Simulation summary

CaFeNiAs2 (100) (I-4m2, No. 119), 4.0-Å-thick slab by PBEsol (remark: not the ground state; doubtful: this method may have relaxed the cell to another structure than the given one) => work function Φ 4.7 eV
Au2Sn2Sb (010) (Cmc2_1, No. 36), 18.8-Å-thick slab by PBEsol => work function Φ 4.5 eV
La2PtAs (001) (Cmcm, No. 63), 8.7-Å-thick slab by r2SCAN => work function Φ 2.9 eV
HfTaSi, (001) surface slab, thickness: approx. 7 Å, indexing: ordered cell, substitution: Nb for outermost Hf by LDA => work function Φ 4.1 eV
Zr2PdH2 (I4/mmm), (100) surface, 7.9 Å film by HSE06 => work function Φ 3.9 eV
V2CS (11-20) (R-3m, No. 166), 9.1-Å-thick slab by PBEsol => work function Φ 4.3 eV
SrRh2Sn2 (101) (I4/mmm, No. 139), 8.2-Å-thick slab by LDA => work function Φ 4.0 eV
ZrCo4P2 (P42/mnm), (001) surface, 3.5 Å film by r2SCAN (remark: doubtful) => work function Φ 4.3 eV
Y3RhGa3Sn2, (10-10) surface slab, ca. 12 Å thick, in the ordered crystal's own setting by HSE06 => work function Φ 3.4 eV
AuAgCuIn (11-20) (P3m1, No. 156), 6.0-Å-thick slab by HSE06 => work function Φ 4.4 eV
Sc4Pd2CuIn (10-10) (R-3m, No. 166), 6.8-Å-thick slab by PBEsol => work function Φ 3.5 eV
TiNb2Mo (110) (Fm-3m, No. 225), 11.3-Å-thick slab by LDA => work function Φ 4.7 eV
W2Ga2Al7 (C2/m), (010) surface, 12.2 Å film by optB86b-vdW => work function Φ 4.2 eV
Fe4Co3 (R-3m), (0001) surface, 5.7 Å film by HSEsol => work function Φ 4.1 eV
Ti3MoCo2 (P4/mmm), (101) surface, 11.4 Å film by r2SCAN => work function Φ 4.1 eV
TiMo2Ga2 (100) (P4/mbm, No. 127), 10.0-Å-thick slab by HSE06 => work function Φ 4.2 eV
In2Ga4Te3S3, Te-site Sb (next to 1 Ga and 2 In) in a sheet, 16.7% Sb-doped by vdW-DF-C09 (remark: doubtful) => work function Φ 5.4 eV
FeIr5 (Cm), (010) surface, 6.8 Å film by r2SCAN => work function Φ 4.8 eV
Ca3ZnAl3Sn2 (10-10) (P-62m, No. 189), 12.6-Å-thick slab by HSE06 => work function Φ 3.1 eV
Mo3CoNi2Si3 (Imm2), (100) surface, 5.5 Å film by PBEsol => work function Φ 4.8 eV
Zr2VCo3 (10-10) (P6_3/mmc, No. 194), 13.0-Å-thick slab by HSEsol => work function Φ 3.5 eV
Nb4Ru5Zn (110) (P4/mmm, No. 123), 8.9-Å-thick slab by LDA => work function Φ 4.4 eV
Y3AsS2 (10-10) (P-3m1, No. 164), 6.8-Å-thick slab by PBEsol => work function Φ 3.4 eV
CaPd2Sn (Pna21), (100) surface, 7.5 Å film by HSE06 => work function Φ 3.4 eV